crystal & symmetry & case & functional & remark & result \\
\hline
Ba2UO2Br2F4 & I4/mmm & - & an independent-particle absorption spectrum (r²SCAN, shifted to HSE06's gap) & - & optical absorption edge taken at α = 1 μm⁻¹ 3.83 eV; high-frequency dielectric constant ε∞ in the independent-particle approximation 2.96; νd 40.6; difference in optical absorption threshold between polarizations 0.01 eV; calculated offset of the absorption edge above Eg 0.05 eV \\
(PCl4)(SeCl5) & P4/nmm & - & an independent-particle absorption spectrum (r²SCAN+D4, shifted to HSE06's gap) & - & optical absorption edge taken at α = 1 μm⁻¹ 1.61 eV; high-frequency dielectric constant ε∞ in the independent-particle approximation 4.28; IPA birefringence Δn(0) in the static limit 0.108; n(0) (IPA) 2.07; calculated offset of the absorption edge above Eg 0.08 eV \\
Li₃NbS₄ & I4̄2m, tetragonal & - & r²SCAN with independent particles and HSE06's gap, where absorption reaches 1 per μm & by direct transitions alone, 0.19 eV above the indirect gap & optical absorption edge taken at α = 1 μm⁻¹ 3.59 eV \\
Ca4SbBr5 & C2/m & - & r²SCAN+rVV10 with independent particles and HSE06's gap, where absorption reaches 1 per μm & by direct transitions alone, 0.05 eV above the indirect gap & optical absorption edge taken at α = 1 μm⁻¹ 2.06 eV \\
LiCaAl₃N₄ & I4₁/a, tetragonal & - & r²SCAN with independent particles and HSE06's gap, where absorption reaches 1 per μm & by direct transitions alone, 0.47 eV above the indirect gap & optical absorption edge taken at α = 1 μm⁻¹ 4.74 eV \\
CsNbS₂ & P6₃/mmc, hexagonal & - & r²SCAN+rVV10 with independent particles and HSE06's gap, where absorption reaches 1 per μm & by direct transitions alone, 0.71 eV above the indirect gap & optical absorption edge taken at α = 1 μm⁻¹ 1.30 eV \\
Ti2O3(C2O4) & C2/m & gap: HSE06, wavelength: 589, thickness: 500 & r²SCAN+rVV10 with independent particles and HSE06's gap, where absorption reaches 1 per μm & - & optical absorption edge taken at α = 1 μm⁻¹ 4.06 eV \\
K₄BeP₂ & R3̄m, rhombohedral & - & an independent-particle absorption spectrum (r²SCAN+rVV10, shifted to HSE06's gap) & by direct transitions alone, 0.73 eV above the indirect gap & optical absorption edge taken at α = 1 μm⁻¹ 2.62 eV \\
Ba2TaN3 & C2/c & - & r²SCAN+rVV10 with independent particles and HSE06's gap, where absorption reaches 1 per μm & - & optical absorption edge taken at α = 1 μm⁻¹ 3.05 eV \\
BiSI & Pnma, orthorhombic & - & r²SCAN+rVV10 with independent particles and r²SCAN+rVV10's gap, where absorption reaches 1 per μm & by direct transitions alone, 0.22 eV above the indirect gap & optical absorption edge taken at α = 1 μm⁻¹ 2.17 eV \\
Cs2ScInBr6 & Fm-3m & - & r²SCAN+rVV10 with independent particles and HSE06's gap, where absorption reaches 1 per μm & - & optical absorption edge taken at α = 1 μm⁻¹ 3.16 eV \\
KAg2NbS4 & I-42m & gap: own, wavelength: 589, thickness: 500 & PBE with independent particles and PBE's gap, where absorption reaches 1 per μm & - & optical absorption edge taken at α = 1 μm⁻¹ 0.94 eV \\